Calculated properties

Compound & Case & Method & Remark & Result \\
\hline
bare Ru(0001) & reaction CH3S* + H2 → MeSH + H* at a full inhibitor layer of methanethiol (bound by MeSH → CH3S* + ½ H2; 6.3 per nm²), 1.57 nm² cell & r2SCAN+rVV10 & this method missed its lab check on layers' densities and losses & barrier height measured from the adsorbed state 0.69 eV; transition-state level, with the zero of energy at the separated reactants 0.59 eV; largest barrier from any local minimum along the path 1.00 eV; final-state energy with products adsorbed, relative to reactants at infinite separation 0.28 eV; reaction energy including product desorption, relative to the separated reactants 1.38 eV; product desorption energy 1.10 eV \\
methylated amorphous SiO2 (a model of SiOCH), with 2.8 Si-CH3 and 1.4 OH per nm², carrying the product of Mo(CO)6 → Mo(CO)5* + CO & reaction Mo(CO)5* + H2 → Mo(CO)4(H2)* + CO, lateral cell area: 1.45 nm² & ωB97M-V//r2SCAN+rVV10 & not checked against measurements; one patch of a glass that a learned potential made; the ligand could probably leave far faster unaided; the slab may have a lower form & barrier height measured from the adsorbed state 1.27 eV; transition-state level, with the zero of energy at the separated reactants 1.16 eV \\
hydroxylated monoclinic ZrO2(-111), with 4.5 bridging OH per nm², carrying the product of O-H* + Ru(cymene)(chd) → O-Ru(cymene)(chd·H)* & reaction Ru(cymene)(chd·H)* + H2 → Ru(chd·H)(H2)* + cymene (with the co-reactant's H-H bond parted), lateral cell area: 1.33 nm² & HSE06-D3(BJ)//r2SCAN+rVV10 & not checked against measurements; a higher saddle may lie on the way; a lower path may exist; the saddle covers only part of the step & barrier height measured from the adsorbed state 0.72 eV; transition-state level, with the zero of energy at the separated reactants 0.58 eV \\
bare TiN(100) surface & reaction C2H5S* → C2H4 + SH* at a full inhibitor layer of diethyl disulfide (bound by Et2S2 → 2 C2H5S*; 2.8 per nm²), lateral cell area: 1.78 nm² & r2SCAN+rVV10 & this method missed its lab check on layers' densities and losses; a lower path may exist & barrier height 2.13 eV \\
β-Si3N4(0001) with 6.0 OH and 6.0 NH per nm², carrying the product of Ru(chd)(CO)3 → Ru(chd)(CO)2* + CO & reaction Ru(chd)(CO)2* + H2 → RuH(CO)2(chd·H)* (and then RuC8H10O2 leaves to the gas), lateral cell area: 1.50 nm² & rev-vdW-DF2//r2SCAN+rVV10 & not checked against measurements; a higher saddle may lie on the way; a lower path may exist; an unconfirmed saddle; the adsorbed and transition states count from slightly different forms of the surface; the reference surface relaxed to a lower form; the saddle may be that of another motion; the slab has a lower form & barrier height measured from the adsorbed state 0.85 eV; largest barrier from any local minimum along the path 1.00 eV \\
clean Cu(111) surface & reaction C2H5S2* → C2H5S* + S* at a full inhibitor layer of 1,2-ethanedithiol (bound by ethanedithiol → C2H5S2* + ½ H2; 6.1 per nm²), lateral cell area: 1.48 nm² & RPBE//r2SCAN+rVV10 & r2SCAN+rVV10 missed its lab check on layers' densities and losses; a surface atom is also pulled from its site & barrier height 1.01 eV \\
amorphous WO3 with 4.1 OH per nm² (a model of tungsten's native oxide), carrying the product of O-H* + Ru(EtCp)(NC4H4) → O-Ru(EtCp)* + pyrrole & reaction Ru(EtCp)* + H2 → RuH* + EtCpH, lateral cell area: 1.46 nm² & rev-vdW-DF2//r2SCAN+rVV10 & not checked against measurements; a lower path may exist; includes a rearrangement of the surface; one patch of a glass that a learned potential made; the reference surface relaxed to a lower form & barrier height measured from the adsorbed state 1.37 eV \\
a-HfO2 slab with 6.7 surface OH per nm² & reaction Ge2H6 → Ge2H5* + H* (with the H going to the surface's O), lateral cell area: 1.19 nm² & r2SCAN+rVV10 & this method missed its lab check on barriers; one patch of a glass that a learned potential made; other bonds change too & barrier height measured from the adsorbed state 0.65 eV; transition-state level, with the zero of energy at the separated reactants 0.03 eV \\
Si(100)-2×1:H, with a single H on every dimer atom & reaction C4H10O3P* + H2 → BuPO3H2 + H* at a full inhibitor layer of butylphosphonic acid (bound by BuPO3H2 + H* → PC4H10O3* + H2; 5.1 per nm²), lateral cell area: 1.18 nm² & optB88-vdW//r2SCAN+rVV10 & r2SCAN+rVV10 missed its lab check on layers' densities and losses; from a constrained structure, not a true saddle & barrier height measured from the adsorbed state 2.70 eV; transition-state level, with the zero of energy at the separated reactants 2.61 eV \\
bare WC(0001), ending in W & reaction Hf(NMe2)4 → C8H23HfN4* + H* (by C-H scission; Hf(NMe2)4 = tetrakis(dimethylamido)hafnium) at a full inhibitor layer of aniline (bound by aniline → C6H6N* + ½ H2; 3.4 per nm²), 0.88 nm² cell & r2SCAN+rVV10 & not checked against measurements; crowded by its periodic images; from a constrained structure, not a true saddle; the layer has a lower form & barrier height measured from the adsorbed state 2.28 eV \\
Si0.5Ge0.5(100)-(2×1), with one H on each dimer atom & reaction MoOCl4 → MoCl4* + O*, 1.22 nm² cell & HSE06-D3(BJ)//r2SCAN+rVV10 & r2SCAN+rVV10 missed its lab check on barriers; a higher saddle may lie on the way; an electron probably moves on adsorption; its electronic state is in doubt; one random arrangement of the alloy; other bonds change too & barrier height measured from the adsorbed state 0.82 eV \\